{"compound": "Cu2O(100) with 5.6 bridging OH per nm² (a model of copper's native oxide) versus methylated amorphous SiO2 (a model of SiOCH), with 2.8 Si-CH3 and 1.4 OH per nm²", "system": "initial uptake of bis(ethylcyclopentadienyl)ruthenium after the inhibitor acetic acid (100 Pa; a layer with a one-molecule gap in each cell wherever it stays, which leaves SiOCH with none), precursor at 10 Pa", "method": "transition-state theory on r²SCAN+rVV10 (no better than guessing on published processes)", "remark": "this method missed its lab check on sticking probabilities; first steps on ideal surfaces, not a film's selectivity; one patch of a glass that a learned potential made; the slab may have a lower form; this approach missed its lab check on selectivity; uptake on SiOCH may be too high; uptake on oxidised Cu may be too low", "log10(rate on oxidised Cu / rate on SiOCH) at 250 °C": 5.3, "log10(rate on oxidised Cu / rate on SiOCH) at 350 °C": 3.8}